Computed values

Co5PtCu (space group I4mm, no. 107), sheared by +2.25% between the [110] and [001] axes by r2SCAN → net moment 1.39 μB/atom
Fe2Pd6Au (space group Fmmm, no. 69), ferromagnetic (110) planes stacked antiferromagnetically by r2SCAN → net moment 0.00 μB/atom
MnFe5Ni2 (space group Pmmm, no. 47) by PBEsol → net moment 2.09 μB/atom
Pd4CoNi4 (space group I4/mmm) by r2SCAN → net moment 0.73 μB/atom
RuCo3GeSi3 (space group R3, no. 146), (0001) plane strained biaxially by -3% by AM05 (remark: doubtful: the smearing may have much effect on the result) → net moment 0.00 μB/atom
NaCrHfTe4 (space group Cm), spins ferromagnetic by r2SCAN → net moment 0.43 μB/atom
CoCu5Pd3 (space group Imm2, no. 44), at 5 GPa by LDA → net moment 0.23 μB/atom
CaFeSi2O6 (space group C2/c, no. 15), ferromagnetic order by LDA+U → net moment 0.40 μB/atom
HfMnAuRh (space group F-43m, no. 216) by SOGGA11 → net moment 1.12 μB/atom
Fe2AsI (space group R3m, no. 160), at 3 GPa by rev-vdW-DF2 → net moment 0.49 μB/atom
BaVNiP2 (space group I-4m2, no. 119), (001) plane strained biaxially by +1% by PBEsol → net moment 0.19 μB/atom
Ba2YFe3O8 (space group P4/mmm), -2.25% biaxial strain in the (100) plane by HSE06 → net moment 1.07 μB/atom
EuPd (space group Cmcm) by r2SCAN → net moment 3.48 μB/atom
UFeS3 (space group Cmcm, no. 63) by PBEsol → net moment 0.40 μB/atom
gamma-Ni2SiO4, -1.5% [111] uniaxial strain by MVS → net moment 0.57 μB/atom
K2PbMnV2O8 (space group P-3m1, no. 164) by PBEsol+SOC → net moment 0.36 μB/atom
FeI4 (space group I-42m) by HSE06+D3(BJ) (remark: doubtful: it relaxed to a cell whose proportions differ from the given one's by over 8%) → net moment 0.80 μB/atom
Pu2InGe (space group P4/mmm, no. 123) by PBEsol (remark: not the ground state) → net moment 0.00 μB/atom
RbNaMnH6 (space group F-43m, no. 216), lattice parameters set to KNaMnH6 values by rSCAN → net moment 0.33 μB/atom
Mn3B (space group Pnma, no. 62) by BEEF-vdW → net moment 2.00 μB/atom
LiMn2Rh3 (space group P4/mmm) by LDA → net moment 1.16 μB/atom
Mn6Ga2C (space group Fm-3m, no. 225) by r2SCAN → net moment 1.84 μB/atom
CoMn (space group P4/mmm) by PBEsol → net moment 0.00 μB/atom
Sc2Ru3Co (space group R-3m) by PBEsol → net moment 0.08 μB/atom